At the the learned potential PET-OMATPES (at r2SCAN's structures) level, monoclinic Cs2NaFe3O6 (space group #5) shows a formation energy calculated with a machine-learned force field (MLFF) of -1.685 eV per atom, a machine-learned force field energy relative to decomposition products of other compositions of 24 meV/atom and a pressure predicted by a machine-learning interatomic potential for the DFT-relaxed cell of 3.3 GPa.
At the the learned potential PET-OMATPES (at r2SCAN's structures) level, monoclinic NiSeS (space group #10) shows a formation energy calculated with a machine-learned force field (MLFF) of -0.297 eV per atom, a MLIP energy relative to the mixture or to the other trial of 50 meV/atom and a pressure predicted by a machine-learning interatomic potential for the DFT-relaxed cell of 0.1 GPa.
At the the learned potential PET-MAD (at r2SCAN's structures) level, La5Ge3P (space group P63/mcm) shows a formation energy calculated with a machine-learned force field (MLFF) of -1.061 eV per atom, a MLIP energy relative to the mixture or to the other trial of 93 meV/atom and a pressure predicted by a machine-learning interatomic potential for the DFT-relaxed cell of -1.1 GPa.
At the the learned potential PET-MAD (at r2SCAN's structures) level, tetragonal BaPtSi3 (space group #107) shows a formation energy calculated with a machine-learned force field (MLFF) of -0.661 eV per atom, a machine-learned force field energy relative to decomposition products of other compositions of 12 meV/atom and a pressure predicted by a machine-learning interatomic potential for the DFT-relaxed cell of 0.0 GPa.
At the the learned potential PET-OMATPES (at r2SCAN's structures) level, Na2Mn(SO4)F2 (space group C2/c) shows a formation energy calculated with a machine-learned force field (MLFF) of -2.305 eV per atom, a MLIP energy relative to the mixture or to the other trial of 18 meV/atom and a pressure predicted by a machine-learning interatomic potential for the DFT-relaxed cell of -1.1 GPa.
According to the learned potential PET-OMATPES (at r2SCAN's structures), hexagonal Zr5Ga4 (space group #193) has a formation energy calculated with a machine-learned force field (MLFF) of -0.625 eV per atom, a MLIP energy relative to the mixture or to the other trial of 36 meV/atom and a pressure predicted by a machine-learning interatomic potential for the DFT-relaxed cell of 0.3 GPa.
At the the learned potential PET-OMATPES (at r2SCAN's structures) level, Mn4GeSe2 (space group I4/mmm) shows a formation energy calculated with a machine-learned force field (MLFF) of -0.465 eV per atom, a MLIP energy relative to the mixture or to the other trial of 207 meV/atom and a pressure predicted by a machine-learning interatomic potential for the DFT-relaxed cell of 3 GPa.
According to the learned potential PET-MAD (at r2SCAN+rVV10's structures), hexagonal NaBaBi (space group #189) has a formation energy calculated with a machine-learned force field (MLFF) of -0.997 eV per atom, a machine-learned force field energy relative to decomposition products of other compositions of -82 meV/atom and a pressure predicted by a machine-learning interatomic potential for the DFT-relaxed cell of 0.4 GPa.
According to the learned potential PET-OMATPES (at r2SCAN's structures), YMnFe (space group Imma) has a formation energy calculated with a machine-learned force field (MLFF) of 0.049 eV per atom, a MLIP energy relative to the mixture or to the other trial of 85 meV/atom and a pressure predicted by a machine-learning interatomic potential for the DFT-relaxed cell of -0.4 GPa.